Ta₂Co₆B (111) (space group Fm3̄m), 4.2 Å film; DFT (r2SCAN); N(E) within ~0.2 eV of E_F: 0.795 states/eV per atom; spin polarization around the Fermi energy: -75.28 %; maximum local spin moment: 0.997 Bohr magnetons
MnFe (space group P-3m1), (10-10) surface, 4.2 Å film; DFT (r2SCAN) (remark: doubtful: it includes the strain energy of another functional's geometry); γ_surf: 2.5 J m-2
PdP2S6 (space group C2), sheet, 1 layer; rVV10; formation energy from the elements: -0.2 eV per atom
zircon-type holmium orthovanadate (100), 3.6 Å film; PBEsol+U+SOC; E_vac − E_CBM: 3.5 eV
BeZnSe₂ (space group Cm), Cuᵢ⁰, 32-atom cell, from the pure elements; SevenNet-l3i5+D3(BJ) (machine-learned potential); formation energy E_f: 1.3 eV
gallium monoxide (space group Immm); hybrid DFT (HSE06); calculated direct gap E_g,dir: 3.025 eV
MnFe₂Al (space group F4̄3m); DFT (r2SCAN) (remark: doubtful: the cell may not be fully relaxed); unit cell dimension a: 5.852 Å
ZrS₂Br₂ (space group C2/m), free-standing 2D crystal, 3 layers; rVV10; cleavage energy E_cl: 0.3 J m-2
V₄AgS₈ (001) (space group I4̄m2), 14.4 Å film; r2SCAN+D3(BJ); net magnetic moment μ: 0.4 μ_B/atom
V₇Cr (space group I4/mmm); OFR2; calculated VBM–CBM gap: 0.0 eV
BaYAg₂ (110) (space group P4/mmm), 8.0 Å film; DFT (r2SCAN); work function φ: 2.6 eV
CrSeBr (space group P3m1), sheet, 3 layers; r2SCAN+rVV10 (remark: doubtful); E_vac − E_CBM: 4.0 eV